optB88-vdW run on WMoGe4, (110) film, about 9 Å thick finished: work function φ = 4.47 eV